Sc-terminated ScB₂(0001) (aluminium diboride type)/K(110) interface by r2SCAN+rVV10 → work of separation 0.86 J/m², work of adhesion (at most twice the metal's surface energy) 0.26 J/m², contact angle 0 degrees, spacing 3.54 Å